Calculated properties

KAg<sub>2</sub>AsO<sub>4</sub> (I-42m, No. 121), uniaxial strain ∥ [110]: +3% by SevenNet-0 (machine-learned potential) → strain energy 1.418 meV per atom, σ<sub>uniaxial</sub> (tensile > 0) 0.918 GPa
diopside (CaMgSi2O6) (C2/c), -2% biaxial strain in the (001) plane by r²SCAN → strain energy 7.877 meV per atom, mean in-plane stress (negative in compression) -5.581 GPa
cobalt(II) oxide (I-4m2, No. 119), under +2.4% shear between [110] and [001] by rigid-ion Morse (force field) (remark: doubtful) → strain energy 1.332 meV per atom, σ<sub>shear</sub> 1.481 GPa
Hf<sub>2</sub>NiCu (Amm2, No. 38), +1.6% (010) biaxial strain by PET-OMat-S (machine-learned potential) → strain energy 4.554 meV per atom, mean in-plane stress (negative in compression) 2.671 GPa
Ti<sub>3</sub>Ta<sub>5</sub>C<sub>4</sub> (P3m1, No. 156), biaxially strained by -3% in the (0001) plane, cell otherwise fixed by PET-OMat-S (machine-learned potential) → strain energy 41.53 meV per atom, mean in-plane stress (negative in compression) -17.67 GPa
GaAlO<sub>3</sub> (R3c, No. 161), +0.75% (10-10) biaxial strain by PET-OMAD-S (machine-learned potential) → strain energy 1.383 meV per atom, mean in-plane stress (negative in compression) 3.140 GPa
Sn<sub>2</sub>Si<sub>3</sub>C<sub>4</sub>Ge (R3m, No. 160), +0.5% (0001) biaxial strain by MACE-MPA-0 (machine-learned potential) → strain energy 0.505 meV per atom, mean in-plane stress (negative in compression) 1.085 GPa
Ag<sub>5</sub>CuSn<sub>6</sub> (P-3m1, No. 164), -1.5% (0001) biaxial strain by CHGNet 0.3.0 (machine-learned potential) → strain energy 1.653 meV per atom, mean in-plane stress (negative in compression) -0.688 GPa
In<sub>2</sub>AlAsSb<sub>2</sub> (Pm, No. 6), +1% (010) biaxial strain by r2SCAN+SOC → strain energy 1.994 meV per atom, mean in-plane stress (negative in compression) 1.007 GPa
GeSi<sub>2</sub>O<sub>6</sub> (C2, No. 5), uniaxial strain ∥ [100]: +2% by rigid-ion Morse (force field) → strain energy 0.986 meV per atom, σ<sub>uniaxial</sub> (tensile > 0) 1.175 GPa
Ag3BO3 (R-3c), +0.75% biaxial strain in the (0001) plane by GGA-PBE → strain energy 0.261 meV per atom, mean in-plane stress (negative in compression) 0.344 GPa
ordered Mg<sub>0.5</sub>Zn<sub>0.5</sub>O (P3m1, No. 156), +3% (0001) biaxial strain by rigid-ion Morse (force field) (remark: doubtful: it relaxed to a cell whose proportions differ from the given one's by over 8%) → strain energy -4.834 meV per atom, mean in-plane stress (negative in compression) -11.07 GPa
titanium dioxide(B) (C2/m, No. 12), -1% (001) biaxial strain by SevenNet-0 (machine-learned potential) → strain energy 2.329 meV per atom, mean in-plane stress (negative in compression) -3.104 GPa
1T-HfS2 (P-3m1), +1.5% biaxial strain in the (0001) plane by PBE+D3(BJ) → strain energy 4.799 meV per atom, mean in-plane stress (negative in compression) 2.425 GPa
ordered In<sub>0.875</sub>Al<sub>0.125</sub>N (Pm, No. 6), +1% (001) biaxial strain by GFN1-xTB (tight binding) → strain energy 1.438 meV per atom, mean in-plane stress (negative in compression) 1.354 GPa
YSc<sub>2</sub>InN<sub>4</sub> (Pmmm, No. 47), +2% (100) biaxial strain by MACE-MPA-0 (machine-learned potential) → strain energy 11.85 meV per atom, mean in-plane stress (negative in compression) 7.210 GPa
bismuth metasilicate (Cmc2<sub>1</sub>, No. 36), under +2.4% shear between [001] and [100] by PET-OMat-S (machine-learned potential) → strain energy 1.059 meV per atom, σ<sub>shear</sub> 1.004 GPa
LuN (Fm-3m), -0.8% biaxial strain in the (001) plane by PET-OMat-S (machine-learned potential) → strain energy 2.063 meV per atom, mean in-plane stress (negative in compression) -3.179 GPa
W<sub>3</sub>S<sub>5</sub>Te, 2D slab, biaxial strain ε<sub>∥</sub> = -0.75% by GFN1-xTB (tight binding) → strain energy 1.321 meV per atom, average in-plane stress (tensile positive) -0.957 N/m
Ba<sub>2</sub>CaAs<sub>2</sub> (Cmc2<sub>1</sub>, No. 36), biaxially strained by +3.6% in the (001) plane, cell otherwise fixed by GGA-PBEsol (remark: doubtful) → strain energy 20.84 meV per atom
cubic CsO<sub>4</sub>Cl, uniaxial strain ∥ [110]: +1% by r²SCAN → strain energy -0.025 meV per atom, σ<sub>uniaxial</sub> (tensile > 0) 0.151 GPa
ordered CoGe<sub>0.25</sub>Si<sub>0.75</sub> (R3, No. 146), uniaxial strain ∥ [0001]: +1.5% by MACE-MPA-0 (machine-learned potential) → strain energy 2.346 meV per atom, σ<sub>uniaxial</sub> (tensile > 0) 4.446 GPa
indium arsenide, under +1.8% shear between [001] and [110] by revPBE → strain energy 0.913 meV per atom, σ<sub>shear</sub> 0.560 GPa
Bi2O2Se (I4/mmm), +1.5% uniaxial strain along [001] by GGA-PBEsol → strain energy 1.384 meV per atom, σ<sub>uniaxial</sub> (tensile > 0) 1.545 GPa